At the DFT (r2SCAN) level, SrFeCuAs<sub>2</sub> (space group No. 119) shows a nearest neighbours (Cu–As) of 2.43 Å, a nearest neighbours (Fe–As) of 2.43 Å and a nearest neighbours (Sr–As) of 3.31 Å. According to DFT (r2SCAN), Ti<sub>2</sub>TaPt (space group No. 131) has a nearest neighbours (Ti–Ti) of 2.52 Å, a nearest neighbours (Ta–Ta) of 2.56 Å and a nearest neighbours (Ti–Pt) of 2.82 Å. At the DFT (r2SCAN) level, La<sub>5</sub>Ga<sub>2</sub> (space group No. 15) shows a nearest neighbours (La–Ga) of 3.11 Å. At the DFT (r2SCAN) level, RuOF (space group No. 84) shows a nearest neighbours (Ru–O) of 1.89 Å and a nearest neighbours (Ru–F) of 2.12 Å. According to DFT (r2SCAN), La<sub>3</sub>Ni<sub>3</sub>Ir (space group No. 63) has a nearest neighbours (Ni–Ni) of 2.48 Å, a nearest neighbours (Ni–Ir) of 2.56 Å and a nearest neighbours (La–Ni) of 2.75 Å. At the r²SCAN+U level, Sc<sub>2</sub>GaVO<sub>6</sub> (space group No. 146) shows a nearest neighbours (Ga–O) of 1.94 Å, a nearest neighbours (V–O) of 1.98 Å and a nearest neighbours (Sc–O) of 2.05 Å. At the r²SCAN+rVV10 level, FrHgCl2 (space group I4mm) shows a nearest neighbours (Hg–Hg) of 2.70 Å, a nearest neighbours (Hg–Cl) of 2.73 Å and a nearest neighbours (Fr–Cl) of 3.55 Å. According to DFT (r2SCAN), Ru (space group No. 42) has a nearest neighbours (Ru–Ru) of 2.59 Å. According to r²SCAN+rVV10, Y<sub>4</sub>SnPSe<sub>2</sub> (space group No. 10) has a nearest neighbours (Y–P) of 2.85 Å, a nearest neighbours (Y–Se) of 2.91 Å and a nearest neighbours (Y–Sn) of 2.94 Å. At the DFT (r2SCAN) level, Y<sub>3</sub>MgPd<sub>2</sub>CuAl<sub>2</sub> (space group No. 38) shows a nearest neighbours (Cu–Al) of 2.57 Å, a nearest neighbours (Mg–Cu) of 2.70 Å, a nearest neighbours (Pd–Al) of 2.81 Å, a nearest neighbours (Y–Pd) of 2.88 Å and a nearest neighbours (Y–Cu) of 2.89 Å. At the DFT (r2SCAN) level, KAl<sub>2</sub>O<sub>2</sub>(PO<sub>4</sub>) (space group No. 15) shows a nearest neighbours (P–O) of 1.53 Å, a nearest neighbours (Al–O) of 1.78 Å and a nearest neighbours (K–O) of 2.65 Å. At the r²SCAN+U level, CrWMoO<sub>6</sub> (space group No. 163) shows a nearest neighbours (W–O) of 1.92 Å, a nearest neighbours (Cr–O) of 1.98 Å and a nearest neighbours (Mo–O) of 2.14 Å. At the DFT (r2SCAN) level, Li<sub>4</sub>As<sub>2</sub>O<sub>7</sub> (space group No. 2) shows a nearest neighbours (As–O) of 1.66 Å and a nearest neighbours (Li–O) of 1.88 Å. At the r²SCAN+rVV10 level, C<sub>12</sub>H<sub>6</sub>O<sub>2</sub>S<sub>2</sub> (space group No. 14) shows a nearest neighbours (C–H) of 1.08 Å, a nearest neighbours (C–C) of 1.36 Å, a nearest neighbours (C–O) of 1.36 Å and a nearest neighbours (C–S) of 1.71 Å. According to DFT (r2SCAN), Chevrel phase LiMo6Se8 (space group R-3) has a nearest neighbours (Mo–Se) of 2.54 Å and a nearest neighbours (Li–Se) of 2.55 Å. At the DFT (r2SCAN) level, Sr<sub>2</sub>Rh<sub>3</sub>Sb<sub>4</sub> (space group No. 69) shows a nearest neighbours (Rh–Sb) of 2.62 Å and a nearest neighbours (Sr–Sb) of 3.47 Å. At the DFT (r2SCAN) level, In<sub>2</sub>Sn (space group No. 139) shows a nearest neighbours (In–In) of 3.23 Å and a nearest neighbours (Sn–Sn) of 3.23 Å. At the DFT (r2SCAN) level, HfH<sub>2</sub>S (space group No. 160) shows a nearest neighbours (Hf–H) of 2.00 Å, a nearest neighbours (H–H) of 2.03 Å and a nearest neighbours (H–S) of 2.46 Å. At the DFT (r2SCAN) level, Y12Fe6Ga (space group Im-3) shows a nearest neighbours (Fe–Fe) of 2.19 Å, a nearest neighbours (Y–Fe) of 2.78 Å and a nearest neighbours (Y–Ga) of 3.44 Å. At the DFT (r2SCAN) level, Li2Ag2Cl5 (space group Ima2) shows a nearest neighbours (Li–Cl) of 2.35 Å and a nearest neighbours (Ag–Cl) of 2.51 Å. At the DFT (r2SCAN) level, Sc<sub>3</sub>Cu<sub>4</sub>Si<sub>2</sub> (space group No. 189) shows a nearest neighbours (Cu–Si) of 2.46 Å, a nearest neighbours (Cu–Cu) of 2.51 Å and a nearest neighbours (Sc–Cu) of 2.64 Å. According to DFT (r2SCAN), CaAg<sub>2</sub>TeS<sub>4</sub> (space group No. 74) has a nearest neighbours (Te–S) of 2.66 Å, a nearest neighbours (Ag–S) of 2.71 Å and a nearest neighbours (Ca–S) of 2.78 Å. According to DFT (r2SCAN), Zr<sub>2</sub>Ti<sub>2</sub>In<sub>3</sub> (space group No. 65) has a nearest neighbours (Ti–Ti) of 2.74 Å, a nearest neighbours (Zr–Ti) of 2.91 Å, a nearest neighbours (Ti–In) of 3.01 Å and a nearest neighbours (In–In) of 3.03 Å. According to DFT (r2SCAN), LaNiRhSnP (space group P4/nmm) has a nearest neighbours (Rh–P) of 2.35 Å, a nearest neighbours (Ni–P) of 2.40 Å, a nearest neighbours (Rh–Sn) of 2.69 Å and a nearest neighbours (La–Ni) of 3.07 Å. According to DFT (r2SCAN), Y<sub>3</sub>Rh<sub>2</sub>PdIn<sub>3</sub> (space group No. 189) has a nearest neighbours (Pd–In) of 2.75 Å, a nearest neighbours (Rh–In) of 2.84 Å and a nearest neighbours (Y–Rh) of 3.00 Å. According to DFT (r2SCAN), ThSi<sub>2</sub> (space group No. 191) has a nearest neighbours (Si–Si) of 2.37 Å and a nearest neighbours (Th–Si) of 3.16 Å. According to DFT (r2SCAN), Ba<sub>3</sub>Al<sub>3</sub>Si<sub>2</sub> (space group No. 63) has a nearest neighbours (Al–Si) of 2.53 Å, a nearest neighbours (Ba–Al) of 3.37 Å and a nearest neighbours (Ba–Si) of 3.41 Å. At the r²SCAN+rVV10 level, CsNaBr2 (space group P4/nmm) shows a nearest neighbours (Na–Br) of 2.74 Å and a nearest neighbours (Cs–Br) of 3.52 Å. According to DFT (r2SCAN), HfMn2Ga5 (space group I4/mmm) has a nearest neighbours (Mn–Ga) of 2.58 Å and a nearest neighbours (Hf–Ga) of 2.79 Å. According to r²SCAN+rVV10, NaTl<sub>2</sub>InBr<sub>6</sub> (space group No. 148) has a nearest neighbours (In–Br) of 2.67 Å, a nearest neighbours (Na–Br) of 2.88 Å and a nearest neighbours (Tl–Br) of 3.30 Å. At the DFT (r2SCAN) level, RuIr<sub>3</sub>Cu<sub>2</sub>B<sub>3</sub> (space group No. 38) shows a nearest neighbours (Ir–B) of 2.12 Å, a nearest neighbours (Ru–B) of 2.19 Å and a nearest neighbours (Cu–Cu) of 2.45 Å. At the DFT (r2SCAN) level, Ni<sub>3</sub>Pd<sub>2</sub>Cu (space group No. 12) shows a nearest neighbours (Ni–Ni) of 2.40 Å, a nearest neighbours (Ni–Pd) of 2.55 Å and a nearest neighbours (Pd–Cu) of 2.56 Å.